Relaxed structures from a DFT study of C on O's site next to Zr on Al's site in Al2O3 (R-3c)

They can include metastable forms, forms that only their symmetry keeps from distorting, and reference structures, such as a clean host or a free molecule. Many lattices were held, and may come from another functional. Learned potentials proposed many of the starting structures, and made any amorphous part.

A supercell with the defect (75 Al, 1 C, 113 O and 1 Zr atoms, net moment 1 μB), relaxed in HSE06:
190
Lattice="4.7596 10.9917 -4.3321 7.1393 -9.6178 -4.3321 -11.8989 -1.374 -4.3321" pbc="T T T"
Al 0.001 -0.015 -11.1
Al 0.011 -2.766 -10.609
Al -2.374 1.372 -10.593
Al 2.386 1.372 -10.599
O -0.926 -4.129 -9.755
O -3.106 -2.875 -9.764
O 1.658 -2.86 -9.755
O -0.705 -1.285 -9.804
O 4.04 -1.262 -9.751
O 1.479 -0.014 -9.764
O 1.659 2.856 -9.752
O -0.918 4.13 -9.764
O -3.116 -5.388 -9.748
O -3.296 0.001 -9.735
O 6.21 0.008 -9.735
O -0.719 1.262 -9.746
O 4.028 1.261 -9.748
O -3.106 2.849 -9.722
O -3.109 5.385 -9.745
Al -2.355 -1.414 -8.95
Al -4.767 -5.498 -8.905
Al -0.014 -5.491 -8.895
Al 2.407 -1.392 -8.909
Al 7.14 -1.369 -8.908
Al 4.757 2.743 -8.898
Al -4.794 2.752 -8.915
Al 0.02 2.766 -8.916
Al -2.381 6.881 -8.907
Al -4.806 -0.046 -8.457
Al 0.086 -0.024 -8.486
Al -4.76 -8.244 -8.422
Al -2.391 -4.152 -8.43
Al 2.378 -4.121 -8.419
Al 4.765 0.001 -8.424
Al 9.521 -0.002 -8.427
Al 2.4 4.122 -8.423
Al -2.382 4.16 -8.439
Al -4.756 8.244 -8.432
O -1.522 -0.276 -7.697
O -3.838 -9.622 -7.583
O -6.41 -8.358 -7.574
O -1.659 -8.357 -7.579
O -4.032 -6.761 -7.582
O 0.717 -6.751 -7.569
O -6.221 -5.498 -7.587
O -1.463 -5.506 -7.578
O -4.042 -4.242 -7.588
O 0.73 -4.239 -7.579
O 5.494 -4.227 -7.578
O -1.641 -2.702 -7.582
O -6.42 -2.642 -7.59
O 3.123 -2.64 -7.586
O 7.867 -2.633 -7.582
O -3.832 -1.405 -7.625
O 0.957 -1.394 -7.599
O 5.684 -1.374 -7.581
O 10.444 -1.381 -7.593
O -6.429 -0.124 -7.582
O 3.117 -0.116 -7.584
O 7.87 -0.11 -7.577
O -4.194 1.491 -7.618
O 0.744 1.486 -7.598
O 5.485 1.484 -7.582
O 10.246 1.486 -7.583
O 3.308 2.743 -7.581
O 8.064 2.749 -7.571
O -6.256 2.777 -7.569
O -1.366 2.872 -7.597
O -4.035 4.006 -7.577
O 0.776 4.034 -7.571
O 5.484 4.013 -7.572
O -6.405 5.611 -7.585
O -1.648 5.625 -7.582
O 3.116 5.611 -7.579
O -3.836 6.872 -7.587
O 0.926 6.867 -7.575
O -6.402 8.128 -7.603
O -1.656 8.133 -7.58
O -4.03 9.729 -7.585
O 3.296 -5.472 -7.55
Zr -2.376 1.26 -6.752
Al -7.134 -6.87 -6.741
Al -2.386 -6.874 -6.736
Al 2.362 -6.846 -6.71
Al -4.779 -2.753 -6.74
Al 0.03 -2.761 -6.742
Al 4.764 -2.748 -6.738
Al 9.519 -2.747 -6.745
Al -7.15 1.373 -6.735
Al 2.389 1.364 -6.738
Al 7.134 1.378 -6.75
Al -4.752 5.506 -6.739
Al 0.004 5.511 -6.736
Al 4.762 5.499 -6.737
Al -2.382 9.617 -6.737
Al -4.757 -5.493 -6.263
Al -0.008 -5.5 -6.25
Al -2.352 -1.527 -6.266
Al -7.157 -1.38 -6.26
Al 2.385 -1.377 -6.26
Al 7.136 -1.379 -6.265
Al -9.525 2.747 -6.253
Al 4.751 2.749 -6.26
Al -2.373 6.876 -6.262
Al 2.381 6.876 -6.253
Al 7.14 6.872 -6.26
Al 2.377 -9.605 -6.234
Al 4.755 -5.493 -6.242
Al -4.825 2.788 -6.231
Al 0.077 2.81 -6.248
O 4.032 -9.728 -5.402
O 1.64 -8.127 -5.385
O 6.408 -8.129 -5.408
O -0.923 -6.874 -5.409
O 3.835 -6.858 -5.389
O -3.106 -5.621 -5.416
O 1.644 -5.607 -5.402
O 6.41 -5.608 -5.411
O -5.501 -4.024 -5.418
O -0.725 -4.021 -5.407
O 4.035 -4.009 -5.406
O -8.073 -2.753 -5.42
O -3.322 -2.824 -5.422
O 1.477 -2.762 -5.421
O 6.216 -2.748 -5.418
O -10.248 -1.49 -5.414
O -5.53 -1.522 -5.408
O -0.68 -1.519 -5.428
O 4.03 -1.491 -5.419
O -7.879 0.111 -5.418
O 1.658 0.111 -5.417
O 6.399 0.106 -5.425
O -10.445 1.375 -5.41
O -5.721 1.392 -5.403
O 3.84 1.368 -5.415
O -0.778 1.466 -5.362
O -7.886 2.642 -5.404
O 6.397 2.63 -5.434
O -3.176 2.728 -5.358
O 1.695 2.65 -5.414
O 4.034 4.241 -5.414
O -5.509 4.259 -5.404
O -0.718 4.26 -5.407
O -3.302 5.512 -5.414
O 1.465 5.504 -5.406
O 6.214 5.502 -5.416
O -0.725 6.769 -5.416
O 4.033 6.762 -5.417
O 1.655 8.356 -5.406
O 6.41 8.353 -5.423
O 3.836 9.619 -5.416
C -3.064 0 -5.299
Al 4.757 -8.241 -4.569
Al -2.377 -4.147 -4.562
Al 2.384 -4.124 -4.569
Al -9.523 -0.003 -4.577
Al 0.001 0.005 -4.563
Al 4.742 -0.011 -4.574
Al 2.393 4.132 -4.564
Al -2.378 4.158 -4.554
Al 4.762 8.25 -4.583
Al -4.83 -0.02 -4.544
Al 2.375 -6.872 -4.077
Al -4.761 -2.755 -4.089
Al 0.004 -2.751 -4.096
Al 4.757 -2.753 -4.093
Al -7.157 1.388 -4.087
Al 2.381 1.377 -4.088
Al 0.008 5.502 -4.09
Al 4.747 5.511 -4.091
Al -2.435 1.402 -4.001
O -1.655 -2.856 -3.253
O 0.728 -1.264 -3.251
O 3.295 -0.007 -3.252
O 3.108 -5.387 -3.236
O 0.925 -4.121 -3.248
O 3.109 -2.864 -3.248
O -4.065 -1.289 -3.192
O -6.238 0.006 -3.243
O -1.446 0.012 -3.227
O -4.069 1.291 -3.163
O 0.748 1.261 -3.224
O -1.659 2.875 -3.228
O 3.107 2.863 -3.244
O 0.922 4.121 -3.247
O 3.101 5.388 -3.249
Al -2.388 -1.372 -2.409
Al 2.372 -1.379 -2.411
Al 0.003 2.748 -2.403
Al 0.002 0.002 -1.919
